Calculated properties

r²SCAN gives Hf2TiCo2Hg2 in I4/mmm, #139 an average volume per atom of 17 Å³ per atom.
r²SCAN predicts that Ni2CuZn2Bi in P4/nmm has a formation energy from the elements of -0.1 eV atom⁻¹.
r2SCAN+rVV10 predicts that Sr4Be2Sb2S3 in P-3m1 has a calculated bandgap energy of 0.6 eV.
r2SCAN+rVV10 predicts that the (0001) surface of BeCHF2 in P-3m1 has a γ_surf of 0.1 J m-2.
r²SCAN predicts that Cu29O16 in R-3m has a formation energy from the elements of -0.5 eV atom⁻¹.
r²SCAN predicts that Rb2Pd3Se4 in Fmmm, #69 has an average volume per atom of 27 Å³ per atom.
r²SCAN gives the (001) surface of Ni5AlP in P4/mmm (no spin) a γ_surf of 2.2 J m-2.
r²SCAN gives the (110) surface of Ac3O3(BO3) in Cmc21 an E_vac − E_VBM of 3.8 eV.
r2SCAN+U gives MoB2O6 in C2, #5 a density of 3.65 g cm⁻³ and a decomposition energy (negative if stable) of 71 meV/atom.
r²SCAN predicts that Li6InN3 in C2/m, #12 has a bulk modulus of 80 GPa.
r2SCAN+D4 predicts that Li14Ir5B10C10 in R-3m, #166 has a formation energy from the elements of -0.3 eV atom⁻¹.
r²SCAN gives the InAl3O6(10-11) surface in R3, #146 a γ_surf of 1.8 J m-2.